IrCoTi₂Li₂Si₂ (I4̄2d), temperature: 900, bands: hse06, carriers: holes, doping: 19; derived from AMSET without the carriers' screening of phonons (r2SCAN's bands fitted to HSE06's, with spin-orbit coupling), and from the phonons' Boltzmann equation (r2SCAN); peak p-type ZT at 900 K with the lattice thermal conductivity scaled from 300 K 0.8
Al₂Ga₂Au₃CuTe₈ (P4̄), temperature: 900, bands: hse06, carriers: holes, doping: 19; derived from AMSET without the carriers' screening of phonons (r2SCAN's bands fitted to HSE06's, with spin-orbit coupling), and from the phonons' Boltzmann equation (r2SCAN); peak p-type ZT at 900 K with the lattice thermal conductivity scaled from 300 K 4.32
Ag2InGaTe2Se2 (C2), temperature: 300; derived from AMSET without the carriers' screening of phonons (r2SCAN's bands fitted to HSE06's, with spin-orbit coupling), and from the phonons' Boltzmann equation (r2SCAN); peak p-type ZT at 900 K with the lattice thermal conductivity scaled from 300 K 2.20
Bi₄Al₂Ba₃ (C2/c), temperature: 300; derived from AMSET without the carriers' screening of phonons (r2SCAN's bands fitted to HSE06's, with spin-orbit coupling), and from the phonons' Boltzmann equation (r2SCAN); peak p-type ZT at 900 K with the lattice thermal conductivity scaled from 300 K 0.78
InSc₃S₆ (R3); derived from AMSET without the carriers' screening of phonons (r2SCAN's bands fitted to HSE06's, with spin-orbit coupling), and from the phonons' Boltzmann equation (r2SCAN); peak p-type ZT at 900 K with the lattice thermal conductivity scaled from 300 K 0.43
Bi₂SeS₂ (Pnma); derived from AMSET without the carriers' screening of phonons (r2SCAN's bands fitted to HSE06's, with spin-orbit coupling), and from the phonons' Boltzmann equation (r2SCAN+rVV10); peak p-type ZT at 900 K with the lattice thermal conductivity scaled from 300 K 0.6